Benchmark for Dy3CuSiSe7 (P63)

Density
- calculated, r2SCANh: 6.85 g/cm³
- calculated, r2SCAN+rVV10: 6.95 g/cm³
- calculated, r2SCAN: 6.82 g/cm³
- lab: 6.689 g/cm³ (hexagonal, calculated from X-ray cell)